| compound | symmetry | system | method | remark | electron effective mass [electron masses] |
|---|---|---|---|---|---|
| delafossite AgInO2 | R-3m | - | DFT-PBEsol | doubtful: the gap is so narrow that the bands may be inverted | 0.30 |
| GaScY6N8 | P2/m | -3% isotropic strain within the (001) plane | DFT-r2SCAN | - | 0.23 |
| Sr2Sc2O5 | P4/mmm | -3% uniaxial strain along [100] | DFT-r2SCAN | - | 0.75 |
| InCoZrMg | F-43m | - | HSEsol | - | 1.01 |
| S (sulfur) | P3_221 | +4.5% biaxial strain parallel to (11-20), zero out-of-plane strain | rev-vdW-DF2 | doubtful: it relaxed to a cell whose proportions differ from the given one's by over 8% | 0.55 |
| BaSr2O3 | C2/m | - | DFT-PBEsol | doubtful | 0.51 |
| PtSnZrS6 | P3m1 | - | DFT (LDA) | - | 0.54 |
| 1T-HfSe2 | P-3m1 | +1.5% uniaxial strain along [0001] | HSE06+D3 | - | 0.46 |